Calculated properties

At the DD-RSH-CAM level, the Si_{N} defect in monoclinic ordered In0.125Al0.875N [Cm] (alloy with ordered site occupancy, 2a crystallographic site with 4 adjacent aluminum atoms, 1.94 Å away on average) (remark: this method missed its lab check on levels) shows a photoluminescence linewidth at 300 K for recombination of a valence-band hole with the defect in charge state -1 of 0.54 eV. According to DD-RSH-CAM, the B_{N} defect in orthorhombic Si2CN4 [Aea2] (lattice site of multiplicity 8 and Wyckoff letter b, bonded to 1 C, bond lengths averaging 1.21 Å) has a photoluminescence linewidth at 300 K for recombination of a valence-band hole with the defect in charge state 0 of 1.03 eV.